DFT results

formula	space group	system	theory	remark	E_form [eV per atom]
monoclinic Ba2Cu3AuP8	#5	-	DFT (PBEsol)	-	-0.35
orthorhombic BeZnS2	#31	-	HSE06 hybrid DFT	-	-1.03
Ta2CrS6	C2/m	sheet, 1 layer	HSE06+D3(BJ)	doubtful: it includes the strain energy of another functional's geometry	-1.04
TbVO4	I41/amd	-	DFT (PBEsol)	doubtful: the run may have ended in a false, metastable or unconverged electronic or spin state	-3.04
cubic Ta3Al2C	#213	-	MS1	doubtful: it includes the strain energy of another functional's geometry	-0.43
tetragonal Au8Ge	#139	-	DFT-LDA	doubtful: it includes the strain energy of another functional's geometry	0.05
orthorhombic Co4ZrNbGe4	#65	-	HSE06 hybrid DFT	-	-0.17
HfTaSnSe6	Cm	-	optB88-vdW	doubtful: it includes the strain energy of another functional's geometry	-0.81
GaAlBi2	R3m	-	DFT (PBEsol)	-	0.08
A15 Mo3Pt	-	-	MACE-MPA-0 (machine-learned potential)	-	-0.13
BaZnIn4	Cmcm	-	r2SCAN meta-GGA	-	-0.34
rhombohedral Sc2Te3	#148	-	DFT (PBEsol)	-	-1.23
tetragonal FeAu4	#139	-	PET-OMat-S (machine-learned potential)	-	0.05
rhombohedral Nb3N2	#167	-	PET-MAD-S 1.6 (machine-learned potential)	-	-1.18
monoclinic ordered Mg2Sn0.5Ge0.5O4	#8	-	MACE-MPA-0 (machine-learned potential)	-	-2.34
triclinic Ga6AsP4Sb	#1	-	MACE-MPA-0 (machine-learned potential)	-	-0.22
rhombohedral Cu3Al2Te6	#146	-	PET-OMat-S (machine-learned potential)	-	-0.20
Ba2Cu2SO3	Fmmm	-	DFT (PBEsol)	-	-1.39
monoclinic ordered Cu2Hf0.5Zr0.5Se3	#6	-	DFT-LDA	doubtful: it includes the strain energy of another functional's geometry	-0.71
tetragonal Ta3Mo2Fe	#123	-	HSE06 hybrid DFT	doubtful: it includes the strain energy of another functional's geometry	-0.09
orthorhombic In2Al3P3S3	#25	-	vdW-DF	-	-0.77
tetragonal Fe8Sn	#139	-	PET-OMat-S (machine-learned potential)	-	0.12
hexagonal Hf6MnP2	#189	-	DFT (PBEsol)	-	-0.74
triclinic Pb2CdS2Se	#1	-	GAM	doubtful: it includes the strain energy of another functional's geometry	-0.40